Calculated properties

We ran r2SCAN on P at an interstitial site in the Σ3(111)[1-10] symmetric tilt grain boundary of bcc W (boundary decorated with one P atom per 0.17 nm², elongated along its normal at 0 K with the cross-section held fixed, bicrystal cell of 30 sites, smallest width 4.5 Å, interboundary distance 14 Å, strain computed from the undecorated bicrystal's length) (remark: less sure, as a step didn't converge; a rearranged structure's, as it gave way in part first, so it may depend much on the loading steps) and found that its maximally elongated W–W bond length at maximum stress is 6.01 angstrom, its radius of the largest void, to the nearest nucleus, at the highest stress is 2.6 angstrom and its maximum lateral displacement between neighbouring atoms at peak stress is 2.3 angstrom.